DFT results

## rhombohedral VKRb₂I₆ [R3̄]
r2SCAN+U+rVV10 results
nearest-neighbour V–I distance: 2.79 Å
nearest-neighbour K–I distance: 3.37 Å
nearest-neighbour Rb–I distance: 3.65 Å

## monoclinic C₁₅H₁₉AuClN₃O [P2₁]
r2SCAN+rVV10 results
nearest-neighbour H–C distance: 1.08 Å
nearest-neighbour C–O distance: 1.21 Å
nearest-neighbour N–C distance: 1.30 Å
shortest C–C distance: 1.39 Å
nearest-neighbour Au–C distance: 1.96 Å
nearest-neighbour Au–Cl distance: 2.29 Å

## tetragonal Pd₅MnAs [P4/mmm]
DFT-r2SCAN results
nearest-neighbour Pd–As distance: 2.49 Å
nearest-neighbour Mn–Pd distance: 2.79 Å
shortest Pd–Pd distance: 2.79 Å

## monoclinic NiAg₂K₂Cl₆ [C2/m]
r2SCAN+U+rVV10 results
nearest-neighbour Ni–Cl distance: 2.40 Å
nearest-neighbour Ag–Cl distance: 2.46 Å
nearest-neighbour K–Cl distance: 3.04 Å